DFT results

We ran hybrid DFT (HSE06) on a Si atom (bonded to 4 Si at 2.38 to 2.48 Å; 1.4 Å from the defect's centre; 0.4 Å into the Si from the interface) at an O vacancy (charge 0; 1.0 Å into the amorphous SiO2 from the interface) in a stack of Si(111)–SiO2 interface (remark: one small model of the interface) and found that its q_IAO(Si) in the ground state is -0.08 e. We ran hybrid DFT (HSE06) on a Si atom (bonded to 1 P at 2.33 Å and 3 Si at 2.35 to 2.37 Å; bonded to the added P; 1.8 Å into the Si from the Si/SiO2 interface at the channel's lower face) at a Si dangling bond (backed by two Si and one O) with P in place of the Si (charge 0; 0.3 Å into the Si from the Si/SiO2 interface at the channel's lower face) in a stack of La-doped HfO2/SiO2 gate stack on Si(001) (remark: one small model of the interface) and found that its q_IAO(Si) in the ground state is -0.04 e.